[LDA] Cu-Al compound Cu7Al in Fm-3m: DOS near EF (about ±0.2 eV) = 0.247 states/eV per atom
[revTPSS] Mg2LaAs2 in P-3m1, +3% biaxial strain in the (0001) plane: DOS near EF (about ±0.2 eV) = 0.403 states/eV per atom
[TM] Cd-La-Rh compound Cd2LaRh in Cmcm, +3% uniaxial strain along [010]: DOS near EF (about ±0.2 eV) = 0.579 states/eV per atom
[r²SCAN] 1T-CrS2: DOS near EF (about ±0.2 eV) = 0.485 states/eV per atom, mean magnitude of the group velocity on the Fermi surface = 4.104 10⁵ m/s, spin polarisation of the electronic states near the Fermi level = 67.09 %, largest atomic spin magnetic moment = 2.551 Bohr magnetons
[PBEsol] WHf2C2N in Imm2: DOS near EF (about ±0.2 eV) = 0.319 states/eV per atom
[N12] Re-Au-Cu compound ReAu3Cu in C2/c, -3% biaxial strain in the (100) plane (remark: doubtful: the cells may differ in a second way, such as a distortion that only some of them made, so their differences needn't come from the stated change): DOS near EF (about ±0.2 eV) = 1.022 states/eV per atom, spin polarisation of the electronic states near the Fermi level = -2.32 %, largest atomic spin magnetic moment = 0.193 Bohr magnetons
[OFR2] TaNb2WC4 in R3m: DOS near EF (about ±0.2 eV) = 0.355 states/eV per atom
[BEEF-vdW] Ru-Cu-Al compound RuCu2Al3 in P-3m1: DOS near EF (about ±0.2 eV) = 0.321 states/eV per atom, G_VRH = 61.62 GPa, polycrystalline Young's modulus (Hill) = 161.6 GPa, elastic tensor component C11 = 262.3 GPa, elastic tensor component C12 = 100.5 GPa, elastic tensor component C13 = 72.44 GPa
[LDA+SOC] GaMo2C MAX phase, -2.4% uniaxial strain along [0001], other dimensions held: DOS near EF (about ±0.2 eV) = 0.566 states/eV per atom
[PBEsol] Mg-Sn compound Mg7Sn in Fm-3m, +3% biaxial strain in the (001) plane, other dimensions held: DOS near EF (about ±0.2 eV) = 0.410 states/eV per atom, strain energy per atom = 11.18 meV/atom, half-trace of the in-plane stress tensor (compression negative) = 2.420 GPa
[PBEsol+D3(BJ)] CaAuAs (calcium gold arsenide) in P-6m2, -1.2% uniaxial strain along [1-100]: DOS near EF (about ±0.2 eV) = 0.309 states/eV per atom, mean magnitude of the group velocity on the Fermi surface = 4.771 10⁵ m/s, strain energy per atom = 1.106 meV/atom, uniaxial stress (tension positive) = -1.405 GPa
[AM05] CsCl-type RuTi, +1.5% uniaxial strain along [111]: DOS near EF (about ±0.2 eV) = 0.248 states/eV per atom, mean magnitude of the group velocity on the Fermi surface = 7.328 10⁵ m/s, strain energy per atom = 2.330 meV/atom, uniaxial stress (tension positive) = 3.530 GPa
[optB88-vdW] ordered ZrSi0.5Ge0.5 in Fm-3m, at 12 GPa: DOS near EF (about ±0.2 eV) = 1.337 states/eV per atom, mean magnitude of the group velocity on the Fermi surface = 3.484 10⁵ m/s
[r²SCAN] ordered Zr2Te2.5S0.5 in C2/m, +3% biaxial strain in the (010) plane: DOS near EF (about ±0.2 eV) = 0.335 states/eV per atom, strain energy per atom = 15.11 meV/atom, half-trace of the in-plane stress tensor (compression negative) = 2.784 GPa
[HSEsol] Sr-Al-In compound Sr3Al2In4 in C2/m: DOS near EF (about ±0.2 eV) = 0.300 states/eV per atom
[LDA] SrTlO3 (strontium thallium oxide) in Pm-3m: DOS near EF (about ±0.2 eV) = 0.361 states/eV per atom
[WC] Ga3InBAs5 in R3m, at 4 GPa: DOS near EF (about ±0.2 eV) = 0.029 states/eV per atom
[r²SCAN] La3ZnO (lanthanum zinc oxide) in Pm-3m: DOS near EF (about ±0.2 eV) = 0.664 states/eV per atom
[LDA (VWN)] Hf-Cr compound Hf8Cr in I4/mmm: DOS near EF (about ±0.2 eV) = 1.486 states/eV per atom
[HSEsol] Mg-Ga-Al compound MgGa6Al in P4/mmm, at 2.5 GPa (remark: doubtful: the k-mesh, or the interpolation on it, may be too coarse): DOS near EF (about ±0.2 eV) = 0.303 states/eV per atom
[LDA] Ba2PtIrSb2 in P-6m2: DOS near EF (about ±0.2 eV) = 0.937 states/eV per atom, G_VRH = 24.56 GPa, polycrystalline Young's modulus (Hill) = 66.51 GPa, elastic tensor component C11 = 143.2 GPa, elastic tensor component C12 = 109.2 GPa, elastic tensor component C13 = 42.10 GPa
[TPSS] BiSnCaBaO6 in F-43m, at 9 GPa: DOS near EF (about ±0.2 eV) = 0.105 states/eV per atom
[HSE06] Mo-Co-Al compound MoCo4Al5 in P4/mmm, -1.2% biaxial strain in the (001) plane: DOS near EF (about ±0.2 eV) = 0.296 states/eV per atom, strain energy per atom = 4.510 meV/atom, half-trace of the in-plane stress tensor (compression negative) = -5.099 GPa
[PBEsol] Mo2WN in P63/mmc: DOS near EF (about ±0.2 eV) = 0.680 states/eV per atom
[HSE06] orthorhombic WB, +1.6% uniaxial strain along [010]: DOS near EF (about ±0.2 eV) = 0.329 states/eV per atom, mean magnitude of the group velocity on the Fermi surface = 7.975 10⁵ m/s, strain energy per atom = 3.298 meV/atom, uniaxial stress (tension positive) = 6.360 GPa
[r2SCAN-L] Si2CGe in Pmc21, -1% biaxial strain in the (100) plane: DOS near EF (about ±0.2 eV) = 0.057 states/eV per atom, strain energy per atom = 3.194 meV/atom, half-trace of the in-plane stress tensor (compression negative) = -3.271 GPa
[PBEsol] Mn-Fe-Pt-Ni compound MnFe2Pt2Ni5 in P4/mmm, +1% uniaxial strain along [100]: DOS near EF (about ±0.2 eV) = 1.293 states/eV per atom, spin polarisation of the electronic states near the Fermi level = -27.03 %, largest atomic spin magnetic moment = 3.191 Bohr magnetons, strain energy per atom = 0.893 meV/atom, uniaxial stress (tension positive) = 2.282 GPa
[r²SCAN] Hf2VCr2N5 in R3m (remark: doubtful): DOS near EF (about ±0.2 eV) = 0.318 states/eV per atom, spin polarisation of the electronic states near the Fermi level = -83.99 %
[HSE06] Hf3Pt2NiAl3 in P-62m, +1.6% uniaxial strain along [0001]: DOS near EF (about ±0.2 eV) = 0.241 states/eV per atom
[r²SCAN] AlB2-type NbB2 in P6/mmm: DOS near EF (about ±0.2 eV) = 0.331 states/eV per atom, mean magnitude of the group velocity on the Fermi surface = 8.520 10⁵ m/s
[r2SCAN-L] Ta3Cr3Ge2 in R32: DOS near EF (about ±0.2 eV) = 0.514 states/eV per atom
[r²SCAN] Co-Cu compound Co5Cu3 in R-3m: DOS near EF (about ±0.2 eV) = 0.698 states/eV per atom, spin polarisation of the electronic states near the Fermi level = -59.19 %, largest atomic spin magnetic moment = 1.932 Bohr magnetons